Calculated properties

Formula	System	Method	r$_{min}$(Ge–Ru) measured from the solute [Å]	Bader charge of the Ge solute [e]	Volume of the Voronoi polyhedron around the Ge solute [Å³]
Ge at the [1$\bar{1}$00](11$\bar{2}$3) STGB in hcp Ru (tilt axis [1$\bar{1}$00], boundary plane (11$\bar{2}$3))	most stable site, solute coverage of 1 atom per 0.83 nm²	r²SCAN	2.50	0.22	14.7